Calculated properties

clean Si(001)-2×1, calculated in a cell of four dimers, neutral In atom on Si's site, 1.18 nm² cell
functional: r2SCAN+rVV10
mean length of the In atom's bonds to the host (in the sixth atomic layer): 2.54 Å
mean length of the In atom's bonds to the host (in the ninth atomic layer): 2.53 Å